Simulation summary

compound & space group & method & result \\
\hline
orthorhombic Ag$_2$SO$_4$ & - & r²SCAN & Ag 4d electron count per atom (filled states) 9.9; VBM-referenced center of mass of the occupied Ag 4d partial DOS -1.75 eV; S 3p electron count per atom (filled states) 1.2; VBM-referenced center of mass of the occupied S 3p partial DOS -7.50 eV; O 2p electron count per atom (filled states) 4.9; VBM-referenced center of mass of the occupied O 2p partial DOS -4.38 eV \\
cesium lead magnesium fluoride (Cs$_3$Pb$_2$MgF$_9$) & P-3m1 & r²SCAN & F 2p electron count per atom (filled states) 5.7; VBM-referenced center of mass of the occupied F 2p partial DOS -2.69 eV \\
Fr2Cl13 & P-1 & r2SCAN+rVV10 & Cl 3p electron count per atom (filled states) 5.1; normalized first moment of the occupied Cl 3p projected density of states about E$_F$ -2.82 eV \\
rubidium thallium bismuth oxide (Rb$_2$TlBiO$_4$) & I-4 & r²SCAN & Bi 6s electron count per atom (filled states) 1.6; VBM-referenced center of mass of the occupied Bi 6s partial DOS -8.86 eV; Bi 6p electron count per atom (filled states) 1.4; VBM-referenced center of mass of the occupied Bi 6p partial DOS -3.98 eV; O 2p electron count per atom (filled states) 5.0; VBM-referenced center of mass of the occupied O 2p partial DOS -2.83 eV \\
C$_2$H$_{12}$Fe$_2$N$_2$O$_{10}$P$_2$ & P2$_1$/c & r2SCAN+U+rVV10 & N 2p electron count per atom (filled states) 3.9; VBM-referenced center of mass of the occupied N 2p partial DOS -7.01 eV; H 1s electron count per atom (filled states) 0.5; VBM-referenced center of mass of the occupied H 1s partial DOS -6.16 eV; Fe 3d electron count per atom (filled states) 5.6; VBM-referenced center of mass of the occupied Fe 3d partial DOS -5.76 eV \\
strontium iron nickel arsenide (SrFeNiAs$_2$) & I-4m2 & r²SCAN & Fe 3d electron count per atom (filled states) 6.8; normalized first moment of the occupied Fe 3d projected density of states about E$_F$ -2.84 eV; Ni 3d electron count per atom (filled states) 8.9; normalized first moment of the occupied Ni 3d projected density of states about E$_F$ -1.91 eV; As 4s electron count per atom (filled states) 1.7; normalized first moment of the occupied As 4s projected density of states about E$_F$ -11.63 eV \\
BaLiNaGeS$_4$ & I-4 & r²SCAN & Ba 5p electron count per atom (filled states) 6.0; VBM-referenced center of mass of the occupied Ba 5p partial DOS -11.88 eV; Ge 4s electron count per atom (filled states) 1.2; VBM-referenced center of mass of the occupied Ge 4s partial DOS -9.45 eV; Ge 4p electron count per atom (filled states) 2.2; S 3p electron count per atom (filled states) 5.0 \\
scandium indium oxide (Sc$_2$In$_4$O$_9$) & P-3c1 & r²SCAN & O 2p electron count per atom (filled states) 5.0; VBM-referenced center of mass of the occupied O 2p partial DOS -1.72 eV \\
C5H10N2O5 & C2/c & r2SCAN+rVV10 & C 2p electron count per atom (filled states) 2.3; VBM-referenced center of mass of the occupied C 2p partial DOS -4.88 eV; H 1s electron count per atom (filled states) 0.6; VBM-referenced center of mass of the occupied H 1s partial DOS -5.93 eV; O 2p electron count per atom (filled states) 4.7; VBM-referenced center of mass of the occupied O 2p partial DOS -3.17 eV \\
C$_{13}$H$_{22}$N$_2$O & P-1 & r2SCAN+rVV10 & C 2p electron count per atom (filled states) 2.9; VBM-referenced center of mass of the occupied C 2p partial DOS -4.56 eV; H 1s electron count per atom (filled states) 0.7; VBM-referenced center of mass of the occupied H 1s partial DOS -4.88 eV; O 2p electron count per atom (filled states) 4.7; VBM-referenced center of mass of the occupied O 2p partial DOS -3.15 eV \\
intermetallic La$_7$Co$_2$In$_2$ & Cmmm & r²SCAN & In 5s electron count per atom (filled states) 1.2; normalized first moment of the occupied In 5s projected density of states about E$_F$ -5.38 eV; In 5p electron count per atom (filled states) 2.2; normalized first moment of the occupied In 5p projected density of states about E$_F$ -1.37 eV \\
intermetallic FeCo$_6$Zn & P-6m2 & r²SCAN & Fe 3d electron count per atom (filled states) 6.7; normalized first moment of the occupied Fe 3d projected density of states about E$_F$ -2.87 eV; Co 3d electron count per atom (filled states) 7.8; normalized first moment of the occupied Co 3d projected density of states about E$_F$ -2.71 eV; Zn 3d electron count per atom (filled states) 9.9; normalized first moment of the occupied Zn 3d projected density of states about E$_F$ -7.79 eV \\
TiMnSi & Pnma & r²SCAN & Ti 3d electron count per atom (filled states) 3.0; normalized first moment of the occupied Ti 3d projected density of states about E$_F$ -1.88 eV; Mn 3d electron count per atom (filled states) 5.8; normalized first moment of the occupied Mn 3d projected density of states about E$_F$ -2.79 eV; Si 3p electron count per atom (filled states) 3.3; normalized first moment of the occupied Si 3p projected density of states about E$_F$ -3.49 eV \\
rubidium sodium aluminum phosphide (Rb$_2$NaAlP$_2$) & Ibam & r2SCAN+rVV10 & Rb 4p electron count per atom (filled states) 6.0; VBM-referenced center of mass of the occupied Rb 4p partial DOS -11.98 eV; Al 3p electron count per atom (filled states) 1.9; P 3p electron count per atom (filled states) 4.5; VBM-referenced center of mass of the occupied P 3p partial DOS -1.44 eV \\
In$_2$Ba$_3$TeO$_9$ & Immm & r²SCAN & Te 5s electron count per atom (filled states) 0.7; VBM-referenced center of mass of the occupied Te 5s partial DOS -9.80 eV; Te 5p electron count per atom (filled states) 1.2; VBM-referenced center of mass of the occupied Te 5p partial DOS -5.81 eV; O 2p electron count per atom (filled states) 5.1; VBM-referenced center of mass of the occupied O 2p partial DOS -2.16 eV \\
La3Ag6In5 & Immm & r²SCAN & La 5d electron count per atom (filled states) 2.2; normalized first moment of the occupied La 5d projected density of states about E$_F$ -2.06 eV; La 4f electron count per atom (filled states) 0.1; normalized first moment of the occupied La 4f projected density of states about E$_F$ -1.58 eV; Ag 4d electron count per atom (filled states) 9.8; normalized first moment of the occupied Ag 4d projected density of states about E$_F$ -5.00 eV \\
C17H16N2O5 & Cc & r2SCAN+rVV10 & N 2p electron count per atom (filled states) 2.5; VBM-referenced center of mass of the occupied N 2p partial DOS -6.76 eV \\
scandium nickel phosphide (Sc$_3$Ni$_4$P$_4$) & Immm & r²SCAN & Sc 3d electron count per atom (filled states) 2.1; normalized first moment of the occupied Sc 3d projected density of states about E$_F$ -3.09 eV; Ni 3d electron count per atom (filled states) 8.9; normalized first moment of the occupied Ni 3d projected density of states about E$_F$ -2.50 eV; P 3p electron count per atom (filled states) 3.9; normalized first moment of the occupied P 3p projected density of states about E$_F$ -4.91 eV \\
intermetallic HfPtCu & I4mm & r²SCAN & Hf 5d electron count per atom (filled states) 3.1; normalized first moment of the occupied Hf 5d projected density of states about E$_F$ -3.24 eV; Pt 5d electron count per atom (filled states) 8.9; normalized first moment of the occupied Pt 5d projected density of states about E$_F$ -3.95 eV; Cu 3d electron count per atom (filled states) 9.7; normalized first moment of the occupied Cu 3d projected density of states about E$_F$ -3.35 eV \\
cesium actinium protactinium selenide (Cs$_2$Ac$_2$PaSe$_6$) & C2/m & r2SCAN+rVV10 & Pa 5f electron count per atom (filled states) 1.8; VBM-referenced center of mass of the occupied Pa 5f partial DOS -0.99 eV; Se 4p electron count per atom (filled states) 4.7; VBM-referenced center of mass of the occupied Se 4p partial DOS -2.80 eV \\
scandium cobalt ruthenium silicide (ScCoRuSi$_2$) & I-4m2 & r²SCAN & Sc 3d electron count per atom (filled states) 1.8; normalized first moment of the occupied Sc 3d projected density of states about E$_F$ -2.18 eV; Co 3d electron count per atom (filled states) 8.0; normalized first moment of the occupied Co 3d projected density of states about E$_F$ -1.74 eV; Ru 4d electron count per atom (filled states) 7.6; normalized first moment of the occupied Ru 4d projected density of states about E$_F$ -2.92 eV \\
C$_{16}$H$_8$F$_2$N$_2$O$_2$ & P2$_1$/c & r2SCAN+rVV10 & N 2p electron count per atom (filled states) 3.6; VBM-referenced center of mass of the occupied N 2p partial DOS -6.50 eV; F 2p electron count per atom (filled states) 5.2; VBM-referenced center of mass of the occupied F 2p partial DOS -6.72 eV \\
gadolinium silver germanide (GdAgGe) & P-62m & r²SCAN & Ge 4s electron count per atom (filled states) 1.4; normalized first moment of the occupied Ge 4s projected density of states about E$_F$ -8.64 eV; Ge 4p electron count per atom (filled states) 3.3; normalized first moment of the occupied Ge 4p projected density of states about E$_F$ -2.36 eV \\
Al$_3$Cu$_2$PdZrHf$_2$ & Amm2 & r²SCAN & Cu 3d electron count per atom (filled states) 9.6; normalized first moment of the occupied Cu 3d projected density of states about E$_F$ -3.59 eV; Al 3p electron count per atom (filled states) 2.5; normalized first moment of the occupied Al 3p projected density of states about E$_F$ -2.97 eV \\
intermetallic Cr$_3$Fe & Cmmm & r²SCAN & Cr 3d electron count per atom (filled states) 5.0; normalized first moment of the occupied Cr 3d projected density of states about E$_F$ -2.66 eV; Fe 3d electron count per atom (filled states) 6.6; normalized first moment of the occupied Fe 3d projected density of states about E$_F$ -3.30 eV \\
intermetallic LaMg$_2$AgAu$_4$ & R-3m & r²SCAN & Au 5d electron count per atom (filled states) 9.7; normalized first moment of the occupied Au 5d projected density of states about E$_F$ -4.80 eV \\
Au$_5$GeSb$_4$ & I4/mmm & r²SCAN & Sb 5s electron count per atom (filled states) 1.8; normalized first moment of the occupied Sb 5s projected density of states about E$_F$ -9.35 eV; Sb 5p electron count per atom (filled states) 3.4; normalized first moment of the occupied Sb 5p projected density of states about E$_F$ -3.55 eV \\
calcium magnesium neptunium oxide (CaMgNp$_2$O$_8$) & Cmmm & r2SCAN+U & Np 6d electron count per atom (filled states) 1.6; VBM-referenced center of mass of the occupied Np 6d partial DOS -3.45 eV; Np 5f electron count per atom (filled states) 3.5; VBM-referenced center of mass of the occupied Np 5f partial DOS -1.62 eV; O 2p electron count per atom (filled states) 4.7; VBM-referenced center of mass of the occupied O 2p partial DOS -2.38 eV \\
intermetallic Mn$_9$Fe$_4$Ga$_{11}$ & Cmmm & r²SCAN & Ga 4p electron count per atom (filled states) 2.6; normalized first moment of the occupied Ga 4p projected density of states about E$_F$ -4.01 eV \\
C$_4$H$_7$CdIN$_2$OS$_2$ & P2$_1$/c & r2SCAN+rVV10 & N 2p electron count per atom (filled states) 3.9; VBM-referenced center of mass of the occupied N 2p partial DOS -4.87 eV; H 1s electron count per atom (filled states) 0.7; VBM-referenced center of mass of the occupied H 1s partial DOS -5.95 eV; S 3p electron count per atom (filled states) 4.4; VBM-referenced center of mass of the occupied S 3p partial DOS -2.10 eV \\
Y2FeAlO6 & P21/c & r2SCAN+U & O 2p electron count per atom (filled states) 5.1; VBM-referenced center of mass of the occupied O 2p partial DOS -2.38 eV \\
Ti2MoPd & Fm-3m & r²SCAN & Ti 3d electron count per atom (filled states) 2.8; normalized first moment of the occupied Ti 3d projected density of states about E$_F$ -1.96 eV; Mo 4d electron count per atom (filled states) 5.7; normalized first moment of the occupied Mo 4d projected density of states about E$_F$ -1.71 eV; Pd 4d electron count per atom (filled states) 9.1; normalized first moment of the occupied Pd 4d projected density of states about E$_F$ -4.31 eV \\